Relaxed structures from a DFT study of Y on Au's site at the 1/2⟨110⟩ 60° dislocation in Au (Fm-3m)

They can include metastable forms and reference structures, such as a clean host or a free molecule. Learned potentials proposed many of the starting structures, and made any amorphous part.

The defect in the dipole's cell (Au629Y), relaxed in PBEsol with the first 423 atoms held:
630
Lattice="43.9403 0 -0.7218 1.2405 28.2963 0.7132 0 0 8.6613" pbc="T T T"
Au 42.462 10.467 -0.264
Au 44.093 12.923 -0.321
Au 37.706 3.279 -0.156
Au 29.203 5.614 -0.243
Au 34.266 5.583 -0.192
Au 24.117 5.735 -0.234
Au 30.933 7.942 -0.177
Au 25.957 8.037 -0.189
Au 40.888 8.031 -0.162
Au 37.557 10.347 -0.157
Au 39.202 12.779 -0.186
Au 40.848 15.215 -0.201
Au 42.473 17.647 -0.219
Au 41.219 1.049 -0.068
Au 39.33 5.637 -0.109
Au 35.922 7.942 -0.146
Au 32.637 10.303 -0.128
Au 27.719 10.375 -0.126
Au 42.842 3.41 -0.025
Au 3.418 10.666 0.269
Au 1.867 8.208 0.388
Au 1.799 15.387 0.369
Au 40.818 26.998 0.543
Au 42.774 22.468 0.58
Au 0.494 5.775 0.713
Au 44.384 24.811 0.692
Au 2.457 1.239 0.805
Au 4.097 3.591 0.917
Au 7.662 1.351 1.085
Au 18.012 1.334 1.193
Au 12.848 1.4 1.218
Au 19.751 3.582 1.217
Au 31.735 5.588 1.218
Au 26.666 5.664 1.198
Au 21.545 5.822 1.233
Au 5.761 5.899 1.224
Au 43.357 8.107 1.224
Au 40.011 10.398 1.245
Au 41.647 12.837 1.196
Au 43.294 15.285 1.17
Au 38.634 0.983 1.28
Au 9.334 3.659 1.262
Au 14.542 3.7 1.284
Au 36.798 5.597 1.295
Au 16.305 5.97 1.303
Au 33.429 7.931 1.283
Au 28.44 7.978 1.257
Au 38.409 7.977 1.301
Au 23.492 8.119 1.263
Au 18.646 8.322 1.307
Au 30.175 10.324 1.317
Au 35.1 10.313 1.308
Au 25.274 10.454 1.323
Au 36.76 12.731 1.304
Au 41.597 20.023 1.274
Au 43.805 1.14 1.448
Au 40.27 3.332 1.357
Au 41.872 5.698 1.374
Au 11.007 5.981 1.366
Au 9.122 8.33 1.445
Au 13.89 8.419 1.369
Au 20.42 10.669 1.357
Au 15.572 10.831 1.417
Au 22.11 13.006 1.426
Au 10.721 10.801 1.496
Au 12.356 13.234 1.533
Au 17.24 13.196 1.471
Au 18.917 15.545 1.533
Au 4.005 22.616 1.545
Au 2.067 27.171 1.468
Au 5.866 10.718 1.619
Au 7.485 13.149 1.627
Au 9.132 15.587 1.625
Au 14.023 15.634 1.564
Au 10.79 18.008 1.618
Au 15.715 18.008 1.606
Au 7.477 20.34 1.625
Au 12.456 20.394 1.639
Au 9.081 22.722 1.625
Au 5.604 24.982 1.56
Au 7.237 27.334 1.633
Au 4.296 8.295 1.67
Au 4.246 15.476 1.737
Au 5.88 17.917 1.686
Au 2.531 20.204 1.712
Au 17.445 20.357 1.665
Au 14.144 22.739 1.703
Au 10.732 25.063 1.705
Au 0.971 10.565 1.813
Au 2.598 13.026 1.765
Au 0.98 17.745 1.847
Au 15.841 25.058 1.786
Au 12.407 27.382 1.825
Au 17.54 27.356 1.858
Au 41.772 24.726 1.986
Au 43.414 27.073 2.108
Au 1.488 3.501 2.22
Au 3.093 5.848 2.314
Au 5.052 1.319 2.366
Au 10.262 1.38 2.627
Au 6.723 3.623 2.591
Au 29.203 5.614 2.644
Au 42.462 10.467 2.623
Au 44.093 12.923 2.566
Au 44.024 20.101 2.555
Au 15.429 1.388 2.66
Au 37.706 3.279 2.731
Au 11.938 3.695 2.737
Au 17.148 3.66 2.698
Au 34.266 5.583 2.695
Au 24.117 5.735 2.653
Au 18.942 5.908 2.709
Au 30.933 7.942 2.711
Au 35.922 7.942 2.741
Au 25.957 8.037 2.698
Au 40.888 8.031 2.725
Au 21.054 8.219 2.725
Au 37.557 10.347 2.73
Au 39.202 12.779 2.701
Au 40.848 15.215 2.687
Au 42.473 17.647 2.668
Au 41.219 1.049 2.819
Au 39.33 5.637 2.779
Au 8.383 5.939 2.796
Au 13.651 5.997 2.784
Au 11.514 8.386 2.846
Au 16.263 8.397 2.781
Au 32.637 10.303 2.759
Au 27.719 10.375 2.761
Au 22.843 10.556 2.78
Au 17.998 10.77 2.828
Au 42.842 3.41 2.863
Au 13.146 10.839 2.897
Au 19.678 13.114 2.891
Au 14.798 13.238 2.943
Au 1.439 22.538 2.922
Au 3.031 24.902 2.941
Au 6.713 8.3 2.967
Au 8.297 10.752 2.992
Au 9.92 13.196 3.019
Au 11.576 15.624 3.033
Au 16.472 15.608 2.99
Au 18.173 17.963 3.049
Au 6.548 22.679 3.028
Au 4.653 27.264 2.984
Au 5.044 13.1 3.134
Au 6.69 15.538 3.118
Au 8.333 17.971 3.086
Au 13.252 18.023 3.052
Au 4.998 20.283 3.091
Au 9.963 20.378 3.069
Au 14.952 20.387 3.098
Au 11.613 22.74 3.112
Au 8.168 25.039 3.072
Au 3.418 10.666 3.156
Au 3.428 17.845 3.199
Au 16.676 22.719 3.165
Au 18.393 25.019 3.232
Au 13.289 25.069 3.204
Au 9.827 27.364 3.191
Au 1.867 8.208 3.275
Au 1.799 15.387 3.256
Au 14.975 27.384 3.3
Au 40.818 26.998 3.43
Au 42.774 22.468 3.467
Au 0.494 5.775 3.6
Au 44.384 24.811 3.579
Au 2.457 1.239 3.692
Au 4.097 3.591 3.804
Au 7.662 1.351 3.972
Au 18.012 1.334 4.08
Au 12.848 1.4 4.105
Au 19.751 3.582 4.104
Au 9.334 3.659 4.149
Au 31.735 5.588 4.105
Au 26.666 5.664 4.085
Au 21.545 5.822 4.12
Au 5.761 5.899 4.111
Au 28.44 7.978 4.144
Au 43.357 8.107 4.111
Au 40.011 10.398 4.132
Au 41.647 12.837 4.083
Au 43.294 15.285 4.057
Au 38.634 0.983 4.167
Au 40.27 3.332 4.244
Au 14.542 3.7 4.171
Au 36.798 5.597 4.182
Au 16.305 5.97 4.191
Au 33.429 7.931 4.17
Au 38.409 7.977 4.188
Au 23.492 8.119 4.15
Au 18.646 8.322 4.194
Au 30.175 10.324 4.204
Au 35.1 10.313 4.195
Au 25.274 10.454 4.21
Au 20.42 10.669 4.245
Au 36.76 12.731 4.191
Au 41.597 20.023 4.161
Au 43.805 1.14 4.335
Au 41.872 5.698 4.261
Au 11.007 5.981 4.253
Au 9.122 8.33 4.332
Au 13.89 8.419 4.257
Au 15.572 10.831 4.304
Au 22.11 13.006 4.313
Au 10.721 10.801 4.383
Au 12.356 13.234 4.42
Au 17.24 13.196 4.358
Au 18.917 15.545 4.42
Au 4.005 22.616 4.433
Au 5.604 24.982 4.447
Au 2.067 27.171 4.355
Au 5.866 10.718 4.506
Au 7.485 13.149 4.514
Au 9.132 15.587 4.512
Au 14.023 15.634 4.451
Au 10.79 18.008 4.505
Au 15.715 18.008 4.493
Au 7.477 20.34 4.512
Au 12.456 20.394 4.526
Au 9.081 22.722 4.512
Au 7.237 27.334 4.52
Au 4.296 8.295 4.557
Au 4.246 15.476 4.624
Au 5.88 17.917 4.573
Au 2.531 20.204 4.599
Au 17.445 20.357 4.552
Au 14.144 22.739 4.59
Au 10.732 25.063 4.592
Au 0.971 10.565 4.7
Au 2.598 13.026 4.652
Au 0.98 17.745 4.734
Au 15.841 25.058 4.673
Au 12.407 27.382 4.712
Au 17.54 27.356 4.746
Au 41.772 24.726 4.873
Au 43.414 27.073 4.996
Au 1.488 3.501 5.107
Au 3.093 5.848 5.201
Au 5.052 1.319 5.253
Au 44.024 20.101 5.442
Au 10.262 1.38 5.514
Au 15.429 1.388 5.547
Au 6.723 3.623 5.478
Au 29.203 5.614 5.531
Au 24.117 5.735 5.54
Au 42.462 10.467 5.51
Au 44.093 12.923 5.453
Au 37.706 3.279 5.618
Au 11.938 3.695 5.624
Au 17.148 3.66 5.586
Au 34.266 5.583 5.582
Au 18.942 5.908 5.596
Au 30.933 7.942 5.598
Au 35.922 7.942 5.628
Au 25.957 8.037 5.586
Au 40.888 8.031 5.612
Au 21.054 8.219 5.612
Au 32.637 10.303 5.647
Au 37.557 10.347 5.617
Au 27.719 10.375 5.648
Au 39.202 12.779 5.588
Au 40.848 15.215 5.574
Au 42.473 17.647 5.555
Au 41.219 1.049 5.706
Au 39.33 5.637 5.666
Au 8.383 5.94 5.683
Au 13.651 5.997 5.671
Au 11.514 8.386 5.733
Au 16.263 8.397 5.668
Au 22.843 10.556 5.667
Au 17.998 10.77 5.715
Au 42.842 3.41 5.75
Au 13.145 10.839 5.784
Au 19.678 13.114 5.778
Au 14.798 13.238 5.83
Au 1.439 22.538 5.809
Au 3.031 24.902 5.828
Au 6.713 8.3 5.855
Au 8.297 10.752 5.879
Au 9.92 13.196 5.906
Au 11.576 15.624 5.92
Au 16.472 15.608 5.877
Au 13.252 18.023 5.939
Au 18.173 17.963 5.936
Au 6.548 22.679 5.916
Au 4.653 27.264 5.871
Au 3.418 10.666 6.043
Au 5.044 13.1 6.021
Au 6.69 15.538 6.005
Au 8.333 17.971 5.973
Au 4.998 20.283 5.978
Au 9.963 20.378 5.956
Au 14.952 20.387 5.985
Au 11.613 22.74 5.999
Au 8.168 25.039 5.959
Au 1.799 15.387 6.143
Au 3.428 17.845 6.086
Au 16.676 22.719 6.052
Au 18.393 25.019 6.119
Au 13.289 25.069 6.091
Au 9.827 27.364 6.078
Au 1.867 8.208 6.162
Au 14.975 27.384 6.187
Au 40.818 26.998 6.317
Au 42.774 22.468 6.354
Au 0.494 5.775 6.487
Au 44.384 24.811 6.466
Au 2.457 1.239 6.579
Au 4.097 3.591 6.692
Au 7.662 1.351 6.859
Au 43.294 15.285 6.944
Au 18.012 1.334 6.968
Au 12.848 1.4 6.992
Au 19.751 3.582 6.991
Au 9.334 3.659 7.037
Au 31.735 5.588 6.992
Au 26.666 5.664 6.973
Au 21.545 5.822 7.007
Au 5.761 5.899 6.998
Au 28.44 7.978 7.031
Au 23.492 8.119 7.038
Au 43.357 8.107 6.999
Au 40.011 10.398 7.019
Au 41.647 12.837 6.971
Au 41.597 20.023 7.048
Au 38.634 0.983 7.053
Au 40.27 3.332 7.131
Au 14.542 3.7 7.058
Au 36.798 5.597 7.069
Au 41.872 5.698 7.149
Au 11.007 5.981 7.14
Au 16.305 5.97 7.078
Au 33.429 7.931 7.057
Au 38.409 7.977 7.075
Au 18.646 8.322 7.081
Au 13.89 8.419 7.144
Au 30.175 10.324 7.091
Au 35.1 10.313 7.083
Au 25.274 10.454 7.098
Au 20.42 10.669 7.131
Au 36.76 12.731 7.079
Au 43.805 1.14 7.223
Au 9.122 8.33 7.219
Au 15.572 10.831 7.191
Au 22.11 13.006 7.2
Au 17.24 13.196 7.245
Au 2.067 27.171 7.242
Au 10.721 10.801 7.27
Au 12.356 13.234 7.307
Au 18.917 15.545 7.307
Au 14.023 15.634 7.338
Au 4.005 22.616 7.32
Au 5.604 24.982 7.334
Au 4.296 8.295 7.444
Au 5.866 10.718 7.393
Au 7.485 13.149 7.402
Au 9.132 15.587 7.399
Au 10.79 18.008 7.392
Au 15.715 18.008 7.38
Au 7.477 20.34 7.399
Au 12.456 20.394 7.413
Au 17.445 20.357 7.439
Au 9.081 22.722 7.399
Au 7.237 27.334 7.407
Au 2.598 13.026 7.539
Au 4.246 15.476 7.511
Au 5.88 17.917 7.461
Au 2.531 20.204 7.486
Au 14.144 22.739 7.477
Au 10.732 25.063 7.479
Au 0.971 10.565 7.586
Au 0.98 17.745 7.621
Au 15.841 25.058 7.56
Au 12.407 27.382 7.599
Au 17.54 27.356 7.633
Au 41.772 24.726 7.76
Au 43.414 27.073 7.883
Au 1.488 3.502 7.994
Au 5.052 1.319 8.14
Au 3.093 5.848 8.088
Au 44.024 20.101 8.33
Au 10.262 1.38 8.401
Au 15.429 1.388 8.434
Au 6.723 3.623 8.365
Au 11.938 3.695 8.511
Au 17.148 3.66 8.472
Au 18.942 5.908 8.483
Au 21.054 8.219 8.499
Au 8.383 5.939 8.569
Au 13.651 5.997 8.558
Au 11.514 8.386 8.62
Au 16.263 8.397 8.555
Au 22.843 10.556 8.554
Au 17.998 10.77 8.602
Au 6.713 8.3 8.741
Au 13.146 10.839 8.671
Au 19.678 13.114 8.665
Au 14.798 13.238 8.717
Au 1.439 22.538 8.695
Au 3.031 24.902 8.715
Au 8.297 10.752 8.766
Au 9.92 13.196 8.793
Au 11.576 15.624 8.807
Au 16.472 15.608 8.764
Au 13.252 18.023 8.826
Au 18.173 17.963 8.823
Au 9.963 20.378 8.843
Au 6.548 22.679 8.802
Au 8.168 25.039 8.846
Au 4.653 27.264 8.757
Au 5.044 13.1 8.908
Au 6.69 15.538 8.892
Au 8.333 17.971 8.86
Au 4.998 20.283 8.865
Au 14.952 20.387 8.872
Au 11.613 22.74 8.886
Au 16.676 22.719 8.939
Au 3.428 17.845 8.973
Au 18.393 25.019 9.006
Au 13.289 25.069 8.977
Au 9.827 27.364 8.965
Au 14.975 27.384 9.074
Au 30.901 0.946 -0.371
Au 25.763 1.054 -0.356
Au 36.049 0.965 -0.269
Au 20.595 1.249 -0.286
Au 27.484 3.32 -0.306
Au 32.586 3.259 -0.279
Au 22.34 3.487 -0.264
Au 29.422 12.715 -0.066
Au 34.321 12.701 -0.105
Au 35.978 15.127 -0.09
Au 37.598 17.566 -0.062
Au 24.537 12.892 -0.037
Au 31.106 15.071 -0.019
Au 26.208 15.22 0.03
Au 32.752 17.496 0.024
Au 39.178 20.014 -0.032
Au 21.352 15.453 0.073
Au 27.887 17.532 0.093
Au 23.05 17.793 0.142
Au 34.361 19.949 0.075
Au 37.513 22.379 0.132
Au 29.611 19.816 0.205
Au 24.836 20.133 0.193
Au 19.924 20.302 0.223
Au 26.912 22.446 0.231
Au 32.314 22.351 0.163
Au 28.72 24.685 0.242
Au 33.974 24.656 0.198
Au 21.749 22.609 0.271
Au 39.157 24.699 0.328
Au 23.524 24.867 0.304
Au 30.447 26.947 0.272
Au 35.624 26.958 0.307
Au 25.271 27.106 0.327
Au 20.107 27.295 0.397
Au 33.46 0.943 1.103
Au 28.334 0.979 1.071
Au 23.178 1.151 1.118
Au 30.036 3.272 1.139
Au 24.916 3.401 1.147
Au 35.142 3.26 1.217
Au 38.41 15.168 1.304
Au 40.027 17.599 1.316
Au 31.877 12.682 1.358
Au 26.972 12.788 1.39
Au 33.546 15.093 1.393
Au 35.174 17.529 1.429
Au 28.649 15.111 1.453
Au 23.782 15.343 1.498
Au 30.339 17.413 1.524
Au 36.763 19.987 1.484
Au 25.471 17.677 1.564
Au 20.617 17.888 1.598
Au 31.999 19.902 1.562
Au 27.223 20.016 1.627
Au 29.552 22.335 1.641
Au 34.928 22.349 1.573
Au 31.315 24.61 1.642
Au 22.387 20.224 1.657
Au 40.121 22.416 1.687
Au 24.292 22.527 1.698
Au 19.203 22.674 1.723
Au 36.556 24.671 1.672
Au 26.101 24.776 1.715
Au 33.013 26.918 1.716
Au 20.949 24.955 1.774
Au 27.844 27.031 1.751
Au 38.211 26.975 1.837
Au 22.682 27.207 1.808
Au 30.893 0.938 2.515
Au 25.748 1.08 2.531
Au 36.042 0.958 2.616
Au 20.595 1.249 2.602
Au 27.485 3.319 2.581
Au 32.584 3.256 2.607
Au 22.34 3.488 2.624
Au 29.42 12.713 2.822
Au 34.321 12.697 2.781
Au 24.537 12.893 2.85
Au 35.978 15.127 2.796
Au 37.596 17.567 2.826
Au 31.114 15.038 2.874
Au 26.21 15.225 2.919
Au 32.762 17.484 2.915
Au 39.177 20.014 2.854
Au 21.352 15.451 2.961
Au 27.896 17.548 2.979
Au 23.048 17.791 3.029
Au 29.621 19.893 3.032
Au 34.375 19.947 2.972
Au 32.245 22.327 3.032
Au 37.528 22.378 3.02
Au 24.818 20.133 3.086
Au 19.923 20.3 3.111
Au 26.885 22.441 3.105
Au 33.932 24.627 3.083
Au 28.695 24.679 3.122
Au 21.73 22.607 3.158
Au 39.157 24.7 3.214
Au 23.513 24.869 3.192
Au 30.432 26.933 3.159
Au 35.602 26.943 3.191
Au 25.261 27.114 3.215
Au 20.106 27.295 3.284
Au 33.46 0.942 3.987
Au 28.334 0.98 3.958
Au 23.178 1.149 4.01
Au 30.035 3.274 4.026
Au 24.917 3.397 4.043
Au 35.142 3.261 4.101
Au 38.41 15.168 4.191
Au 40.027 17.599 4.202
Au 31.878 12.676 4.255
Au 26.971 12.789 4.278
Au 28.649 15.116 4.34
Au 33.547 15.089 4.281
Au 35.176 17.528 4.322
Au 23.782 15.343 4.385
Au 30.337 17.431 4.373
Au 32.002 19.904 4.443
Au 36.766 19.988 4.376
Au 34.919 22.347 4.44
Au 25.471 17.678 4.451
Au 20.617 17.887 4.487
Au 27.221 20.015 4.498
Au 22.388 20.225 4.549
Au 29.544 22.334 4.5
Au 31.311 24.609 4.536
Au 40.119 22.416 4.577
Au 24.286 22.529 4.576
Au 19.204 22.674 4.615
Au 36.555 24.669 4.553
Au 26.101 24.782 4.594
Au 33.012 26.918 4.6
Au 27.842 27.04 4.614
Au 20.948 24.955 4.664
Au 38.213 26.973 4.722
Au 22.682 27.207 4.697
Au 30.898 0.949 5.4
Au 25.763 1.053 5.422
Au 36.05 0.963 5.502
Au 20.596 1.249 5.489
Au 27.483 3.32 5.469
Au 32.585 3.259 5.492
Au 22.341 3.486 5.511
Au 29.422 12.715 5.709
Au 34.322 12.7 5.669
Au 24.537 12.891 5.737
Au 35.978 15.127 5.684
Au 37.598 17.566 5.714
Au 39.178 20.015 5.743
Au 31.105 15.071 5.759
Au 26.207 15.221 5.807
Au 21.352 15.452 5.848
Au 32.752 17.49 5.805
Au 27.886 17.534 5.866
Au 23.051 17.794 5.917
Au 29.618 19.827 5.86
Au 34.363 19.948 5.87
Au 32.301 22.348 5.903
Au 37.511 22.379 5.905
Au 24.835 20.136 5.981
Au 19.925 20.301 5.998
Au 26.899 22.455 5.974
Au 21.749 22.61 6.048
Au 28.719 24.692 5.998
Au 33.97 24.652 5.968
Au 30.447 26.95 6.048
Au 39.158 24.698 6.102
Au 23.524 24.867 6.08
Au 35.624 26.955 6.075
Au 25.271 27.106 6.105
Au 20.107 27.295 6.172
Au 28.336 0.982 6.846
Au 33.486 0.967 6.877
Au 23.18 1.148 6.895
Au 30.036 3.274 6.915
Au 24.92 3.391 6.926
Au 35.15 3.271 6.99
Au 31.876 12.689 7.137
Au 38.41 15.167 7.078
Au 40.028 17.599 7.09
Au 26.974 12.79 7.165
Au 28.653 15.117 7.226
Au 33.545 15.094 7.168
Au 35.173 17.528 7.206
Au 23.779 15.342 7.271
Au 30.328 17.459 7.28
Au 25.472 17.683 7.338
Au 31.948 19.944 7.338
Au 36.767 19.987 7.261
Au 34.919 22.355 7.336
Au 20.618 17.888 7.373
Au 27.274 20.038 7.388
Au 22.391 20.226 7.434
Y 29.614 22.283 7.401
Au 31.373 24.653 7.421
Au 36.564 24.674 7.443
Au 40.116 22.415 7.463
Au 24.316 22.529 7.47
Au 19.209 22.675 7.499
Au 26.117 24.771 7.487
Au 20.95 24.956 7.549
Au 27.864 27.011 7.514
Au 33.061 26.964 7.489
Au 38.216 26.976 7.61
Au 22.686 27.206 7.583
